Simulation summary

| formula | space group | functional | result |
|---|---|---|---|
| La4SiTe3 | P2/c | r2SCAN+rVV10 | calculated band gap with spin-orbit coupling 0.00 eV |
| KAuSn3 | I4mm | r²SCAN | energy of formation -0.27 eV per atom |
| Mn2GaGe | I4mm | r²SCAN | quadrupole coupling size (Ge) 47.4 MHz; highest NQR line (Ge) 7.90 MHz |
| NaYP2Se6 | P-1 | r2SCAN+rVV10 | energy of formation -0.90 eV per atom |
| Y2Zn2Sn | Cmmm | r²SCAN | elastic constant (C44) 39.8 GPa; elastic constant (C55) 44.1 GPa; elastic constant (C66) 47.3 GPa |
| BaSn2Te3 | P-3m1 | r2SCAN+rVV10 | mean electron mass 0.27 electron masses |
| RbSrUBr6 | P-31c | r2SCAN+U | energy of formation -2.05 eV per atom |
| KNa2CrF6 | P21/c | r2SCAN+U | quadrupole coupling size (Na) 2.27 MHz; highest NQR line (Na) 1.16 MHz; field gradient Vzz (Cr) -1.52 ×10²¹ V/m²; field gradient's asymmetry (Cr) 0.34; quadrupole coupling size (Cr) 5.51 MHz; highest NQR line (Cr) 2.81 MHz |